Computed values

Crystal  Symmetry  Case  Functional  Remark  Result
rhombohedral zirconium diselenide (ZrSe₂)  R3̄m  keeping the TiSe₂ lattice  rev-vdW-DF2  -  density of states within about 0.2 eV of the Fermi energy 0.239 states/eV per atom; Fermi velocity averaged over the Fermi surface 5.539 10⁵ m/s
rhombohedral SiCl₃  R3̄  -1.6% (0001) biaxial strain  HLE17  -  conduction-band effective mass 2.18 m₀
hexagonal Co₃Ni  P6̄m2  external pressure of 16 GPa  WC  -  net magnetic moment μ 1.3 μ_B/atom
CrAsS4  C2/m  started as C2/m (form 2)  PBEsol+DMFT  -  largest screened d-shell local moment in the paramagnetic phase 2.844 Bohr magnetons; maximum instantaneous local moment of a d shell 3.135 Bohr magnetons
dimorphite (tetraarsenic trisulfide)  -  external pressure of 0.5 GPa  rev-vdW-DF2  -  directional harmonic mean hole mass ⟨1/m_h*⟩⁻¹ 0.716 m₀
Hf6Sn2As  P-62m  -  HSE  -  theoretical bandgap energy 0.0 eV
rhombohedral TaSnSi₄CGe₅  R3  -  r²SCAN  -  density of states within about 0.4 eV of the Fermi energy 0.381 states/eV per atom
monoclinic Y₂Zr₂S₇  C2/m  -  optPBE-vdW  doubtful: it includes the strain energy of another functional's geometry  ΔE_f -1.8 eV per atom
orthorhombic WPd₃Rh₅  Imm2  -  HSE  -  atomic volume 14 Å^3/atom
infinite-layer LaNiO₂  -  uniaxial strain ε = +0.8% along [001]  HISS  -  atomic volume 13 Å^3/atom
monoclinic Ca₂SOCl₂  C2  -  RPA@r²SCAN  -  ΔE_f -2.3 eV per atom
CuGeO3  P21/c  -1.5% biaxial strain in the (001) plane  GGA-PBEsol  -  density of states within about 0.4 eV of the Fermi energy 0.435 states/eV per atom; energy difference ΔE with respect to the unstrained lattice 3.807 meV per atom; average in-plane stress (σ_xx + σ_yy)/2 (tensile > 0) -3.660 GPa
tetragonal Ti₄CuAl  P4/mmm  -0.75% (110) biaxial strain  EAM (force field)  -  atomic volume 17 Å^3/atom
cubic Mn₂CoGe  F4̄3m  external pressure of 8 GPa  GGA-PBEsol  -  density of states within about 0.2 eV of the Fermi energy 0.812 states/eV per atom; Fermi velocity averaged over the Fermi surface 1.268 10⁵ m/s; spin polarization P close to the Fermi level 97.69 %; largest atomic spin magnetic moment 2.496 Bohr magnetons
monoclinic C₃H₃ClN₂O₃  P2₁/m  -  DFT-LDA  doubtful: it includes the strain energy of another functional's geometry  ΔE_f -0.3 eV per atom
bismuth iridate pyrochlore  -  +1.5% (111) biaxial strain  GGA-PBEsol  -  atomic volume 13 Å^3/atom